Crystal  Case  Method  Remark  Equilibrium charge state for EF at EV of β-Ga₂O₃ [e]  Lowest-formation-energy charge state, EF at CBM of β-Ga₂O₃ [e]
V_O–H pair near the amorphous Al₂O₃/β-Ga₂O₃(2̄01) heterointerface  a-Al₂O₃ side of interface 1, d = 1.4 Å  r2SCAN  one site in one model; shallow levels aren't counted; the passivant doesn't stay bonded at the defect; its depth differs with its charge  3  1
O monovacancy close to the am-SiO₂/beta-Ga₂O₃(2̄01) heterointerface  interface 1, 1.0 Å deep in β-Ga₂O₃  TASK  one site in one model; shallow levels aren't counted  2  0.00